Li3VOF5 (space group No. 1), neutral Va(F) (site 3 of 5), 30-atom supercell, referenced to the pure elements | MS-B86bl (remark: doubtful: it includes the strain energy of another functional's geometry) | formation energy E_f 4.70 eV